DFT results

- Bi2ZnZrO6 (space group No. 164): r2SCAN+rVV10 calculated band gap 3.52 eV
- Li3BaHoO4 (space group No. 11): r²SCAN formation energy -2.70 eV per atom